First-principles data

r2SCAN predicts that NbNiSi [Pnma] (spin-orbit: if heavy) has a logarithmic mean energy of the phonons that couple of 19.7 meV, a London penetration depth without defects in r2SCAN, with any correction for spin-orbit coupling of 91 nm, a coherence length without defects in r2SCAN, with any correction for spin-orbit coupling of 180 nm, a spread of the superconducting gap over the Fermi surface in r2SCAN, with any correction for spin-orbit coupling of 54 % and a product of λ and the phonons' mean square energy in r2SCAN, with any correction for spin-orbit coupling of 268 meV².